HSE06+D3(BJ) predicts that In2Ga2Te5Se (Cm, No. 8) has a ΔEf of -0.38 eV/atom.
hybrid DFT (HSE06) predicts that CdIr2Sn2 (P-3m1, No. 164) has a ΔEf of -0.22 eV/atom.
optB88-vdW predicts that Pb3ZnS4 (P4/mmm, No. 123) (remark: doubtful: it includes the strain energy of another functional's geometry) has a ΔEf of -0.63 eV/atom.
hybrid DFT (HSE06) predicts that HfZr4 (I4/m) has a ΔEf of 0.10 eV/atom.